DFT results

silicon (100)-(2×1) with a single hydrogen on each dimer atom, after 5.1 H per nm² are replaced by iodine, 1.18 nm² slab cell by rev-vdW-DF2//r2SCAN+rVV10 (remark: r2SCAN+rVV10 missed its lab check on level shifts) -> change in vacuum level on surface modification, aligned to the potential in the slab interior 0.46 eV
Ti(OiPr)4 adsorbed on bare Co(0001), undissociated, 0.68 molecules/nm² by rev-vdW-DF2 -> closest bonding distance of adsorbate O to surface Co 2.09 Å
step in which adsorbed (CH₃)₂NNH₂ and adsorbed O react to give adsorbed CH₃N(CH₂)NH₂ and adsorbed OH on Mo(110) by r2SCAN+rVV10//rev-vdW-DF2 (remark: not checked against measurements) -> energy of reaction with all species adsorbed separately 0.28 eV
a-Si₃N₄ with 4.3 NH₂/nm² and 4.3 NH/nm², reaction N-H* + Hf(MeCp)2Me2 → N-Hf(MeCp)2Me* + CH4 (Hf(MeCp)2Me2 = dimethylbis(methylcyclopentadienyl)hafnium) at a full inhibitor layer of acetylacetone (enol) (bound by Hacac + NH2* → C5H7O2* + NH3; 3.4 per nm²), less one molecule per cell,, in-plane cell area 1.16 nm² by optB88-vdW//r2SCAN+rVV10 (remark: not checked against measurements; its edge-sharing tetrahedra may be unusually reactive; one patch of a glass that a learned potential made; the slab has a lower form) -> TS energy relative to separated reactants 1.30 eV, E_a from the adsorbed state 2.47 eV, change in transition-state energy due to the inhibitor (inhibited − uninhibited, most favorable site on each) 1.30 eV, overall reaction energy, separated reactants to separated products -0.53 eV
amorphous Hf2Si2O5N2, reaction Hf-O + H2O → Hf-OH + H-O of one molecule with one Hf-O bond, at one 2.11 Å bond picked as typical, with the attacked Hf bonded to 4 O and 2 N, and the leaving O to 1 Si and 2 Hf at angles of 97° and 100° to the bond by r2SCAN+rVV10 (remark: a learned potential made the glass; other bonds change too; rough, as the saddle's unstable mode wasn't resolved; the attacked bond doesn't fully break; a higher saddle may lie on the way) -> ΔZPE‡ relative to the separated gas molecule and glass host 0.06 eV
δ-Ni₂Si(100) slab in which one Ni atom 0.7 Å below the Ni-terminated surface is replaced by Ge, off-site relaxation of Ge, indices for a cell with b < a < c by rev-vdW-DF2 -> height h of Ge above the top atoms of the bare surface 0.36 Å, deviation of the germanium atom from the regular lattice position 1.04 Å, r(Ge–nearest Ni) 2.46 Å, r(Ge–nearest Si) 2.48 Å, net Bader charge of Ge 0.07 e, maximum host-atom displacement Δr_max 0.22 Å
adlayer of TiCp on Si/Ti-terminated C54-TiSi2(131) (axes a < b < c), slab cell with a surface area of 1.11 nm² by rev-vdW-DF2 (remark: at best metastable in rev-vdW-DF2) -> work function Φ at 5.4 nm⁻² 3.34 eV, mean atoms-in-molecules (Bader) net charge per adsorbate at 5.4 per square nanometre 0.30 e
isolated Tc⁰–Rh⁰ atom pair, best candidate found for the electronic ground state by scalar-relativistic r2SCAN -> excitation energy from the lowest to the next electron configuration found at 0.8 Å 0.62 eV, excitation energy from the lowest to the next electron configuration found at 0.9 Å 0.45 eV, excitation energy from the lowest to the next electron configuration found at 1 Å 0.22 eV, excitation energy from the lowest to the next electron configuration found at 1.1 Å 0.07 eV, excitation energy from the lowest to the next electron configuration found at 1.2 Å 0.15 eV, excitation energy from the lowest to the next electron configuration found at 1.4 Å 0.12 eV
bare W(100), one impact of a neutral 8 eV He atom, incident along the normal, on a line that passes 1.45 Å from W at the top and 1.70 Å from W at the top, slab at 0 K by r2SCAN molecular dynamics (remark: not checked against measurements; one trajectory, not a mean) -> final count N_broken of broken slab bonds 0.00
the gas-phase reaction SiCl3(OtBu) → SiCl3 + OtBu by PBE0-D3(BJ) -> Si-O bond length to the leaving ligand in the reactant 1.596 Å, total WMBO to the leaving ligand 0.84, relaxed force constant of the bond that breaks 537 N/m, q_Bader(LG), reactant (LG = leaving group) -0.79 e, electronic dissociation energy with fragments kept at their geometries in the reactant 486 kJ mol⁻¹
loss of one H atom from adsorbed CCHNHC to the Ni(111) surface, leaving CCHNC* and H* by rev-vdW-DF2 -> r(N···H) of the scissile bond in the transition structure 1.48 Å, rigid-slab imaginary frequency at the first-order saddle point, given as a positive number 1291 cm-1, net atomic Bader charges summed over the adsorbate in the transition state -0.86 e, zero-point vibrational energy correction to the forward reaction barrier -0.20 eV
Lu3Ir2Ge3 [Cmcm], r2SCAN structure, axes a < b < c by LAK -> average Fermi velocity 5.23 ×10⁵ m/s
a-HfO₂ with an OH site density of 6.7 sites/nm², reaction Hf(NMe2)4 → HfC8H24N4(H)* (in which the surface's O-H bond parts, with what it took from the surface in brackets; Hf(NMe2)4 = tetrakis(dimethylamido)hafnium) at a full inhibitor layer of benzenethiol (bound by PhSH + OH* → C6H5S* + H2O; 4.2 per nm²), surface cell area 1.19 nm², p = 10 Pa by transition-state theory on optB88-vdW//r2SCAN+rVV10 (remark: not checked against measurements; an unconfirmed saddle; one patch of a glass that a learned potential made; other bonds change too; with estimated vibrations) -> k_B T² d ln k/dT for the reaction from the adsorbed state at 250 °C 2.47 eV, log10 of the forward rate constant from the adsorbed state (s⁻¹) at 250 °C -13.9, log10(r_fwd / s⁻¹) per site at 250 °C, reverse reaction neglected -20.4
Si–O bond cleavage in Si(OH)₂F-OSi(OH)₃ (a cluster model of SiO₂) by OH⁻ in aqueous solution, no further explicit waters, etchant at 1 mol/L, associative path by ωB97M-V/SMD//B3LYP-D4 (remark: this method missed its lab check; with so few waters the separated reactants lie too high, so the etchant seems too reactive) -> electronic energy of the reactant complex relative to the isolated reactants -122.1 kJ mol⁻¹, E_el(TS1) − E_el(separated reactants) for Si–O bond formation with H transfer -92.9 kJ mol⁻¹, ΔE_elec of the intermediate (adduct) vs. separated reactants -140.8 kJ mol⁻¹, electronic energy of the silicon–oxygen bond cleavage transition state (TS2) referenced to the infinitely separated reactants -96.4 kJ mol⁻¹, electronic energy of the product complex relative to the isolated reactants -111.3 kJ mol⁻¹
low-density amorphous InGaZnO₄ (5.24 g/cm³), O atom (bonded to 2 In and 2 Zn; 2.98 Å from the defect) at interstitial H (charge -1; as a hydroxyl; nearest metals Zn at 2.7 Å, In at 2.8 Å, Ga at 2.8 Å, In at 3.0 Å and Zn at 3.1 Å) by LAK on r2SCAN geometries (remark: such values missed their lab check; a learned potential made the glass; metals trap two of the electrons, and in HSE06 such forms are almost never as stable as charge +1; includes a lasting rearrangement of the glass) -> ¹⁷O quadrupolar coupling constant C_Q 2.67 MHz
BN [F-43m], C on B's site, charge -1, C relaxed off the site by r2SCAN -> off-centre shift of carbon relative to the lattice site 0.66 Å